Calculated properties

## TiIr2 (Fd-3m)
MACE-MPA-0 (machine-learned potential) results
G_VRH: 85.49 GPa
VRH Young's modulus: 227.8 GPa
single-crystal elastic constant C11: 304.6 GPa
single-crystal elastic constant C12: 186.8 GPa
single-crystal elastic constant C44: 109.7 GPa
maximum zone-centre vibrational frequency of the computational cell: 294.8 cm⁻¹

## (10-10) Hf2CrB6 surface (P6/mmm), 9.2 Å thick layer
HSE06 results
remark: doubtful
electron work function: 4.3 eV

## BaZn3Al4 (P4/mmm), Ge substituting for Al, 1 in 16
HSE06 results
density of states within about 0.4 eV of the Fermi energy: 0.283 states/eV per atom

## Ru2PtAl3 (Cmmm), neutral vacancy on the Ru sublattice, 24-atom supercell
HISS+SOC results
density of states within about 0.4 eV of the Fermi energy: 0.190 states/eV per atom

## AlBPSb (P3m1)
PBEsol results
mean atomic volume: 19 A^3/atom

## U3Si (I4/mcm), (101) surface, 9.7 Å film
PBEsol results
E_surf: 2.0 J m⁻²

## Si7Ge3Sn4 (P1)
rVV10 results
calculated energy gap between occupied and unoccupied states: 0.000 eV

## YZnPS (R-3m), sheet, 2-layer-thick film
rev-vdW-DF2 results
remark: doubtful: the cell isn't fully relaxed
ionization potential (IP): 6.4 eV

## CsAgRuBr3Cl3 (P1)
PBEsol results
mean nearest-neighbour distance of Br: 2.468 Å

## TiV2C2 (Immm), N-on-C substitution, x_N = 12.5%
LDA results
density of states within about 0.4 eV of the Fermi energy: 0.438 states/eV per atom

## LaBiPbSnO6 (R3)
PBEsol+D3 results
hole eff. mass (directional harmonic avg.): 3.005 m_0

## Sr3Li2AuSn3 (R32)
PET-OMAD-S (machine-learned potential) results
remark: doubtful: the cell and its end members may not have kept one structure
energy of mixing ΔE_mix (reference states: SrLiSn and SrAuSn, both in space group P-6m2): 9.387 meV per atom

## chalcopyrite CuBSe2 (I-42d), (110) surface, 9.3 Å film
TASK results
ionization potential (IP): 5.1 eV

## Zr2Ru3In (P4/mmm), neutral vacancy on the Zr sublattice, 24-atom supercell
SCAN+rVV10 results
density of states within about 0.4 eV of the Fermi energy: 0.662 states/eV per atom

## AsSe2 (C2/m), P-on-Se substitution (site 3 of 4), 1-in-24 replacement
LDA results
substitution energy: 0.6 eV

## InNbO4 (P2/c), Ir-on-Nb substitution, 1-in-4 replacement
MACE-MPA-0 (machine-learned potential) results
substitution energy: 7.3 eV

## Ta5Nb3Mn4In4 (I4mm)
r2SCAN results
E_f: 0.1 eV atom⁻¹

## HfSn2PtSe8 (Cm)
r2SCAN+rVV10 results
remark: doubtful: it includes the strain energy of another functional's geometry
E_f: -0.7 eV atom⁻¹

## MnFe2PdNi2, (110) film, thickness t ≈ 7 Å (ordered-cell indices), Pt substitution at the outermost Mn sites
r2SCAN results
electron work function: 4.7 eV

## pyrite-type MgO2, Mn-on-Mg substitution, 1-in-16 replacement
r2SCAN results
total spin magnetic moment of the cell: 5 μB
largest local magnetic moment (spin contribution): 4.335 μB

## Cs3Li3As2 (R-3m), Pb-on-Li substitution, 1-in-12 replacement
DD-r2SCANH results
calculated energy gap between occupied and unoccupied states: 1.341 eV
total spin magnetic moment of the cell: 1 μB
largest local magnetic moment (spin contribution): 0.190 μB

## Fe5Co3PtNi (P4mm), (110) surface, 3.8 Å film
HSEsol results
density of states within about 0.2 eV of the Fermi energy: 0.236 states/eV per atom
spin polarization around the Fermi energy: -10.13 %
largest local magnetic moment (spin contribution): 3.496 μB

## Zn4C4PN7 (P1)
PET-OMAD-S (machine-learned potential) results
G_VRH: 18.99 GPa
VRH Young's modulus: 51.97 GPa
maximum zone-centre vibrational frequency of the computational cell: 2086 cm⁻¹
energy of mixing ΔE_mix (reference states: ZnCN2 and ZnCP2, both in space group I-42d): 18.50 meV per atom
ν_VRH: 0.368
isotropic aggregate VP: 5.298 km s⁻¹

## PdGeSe3 (C2/m)
r2SCAN+rVV10 results
mean interatomic distance between germanium and its 4 nearest neighbouring atoms: 2.376 Å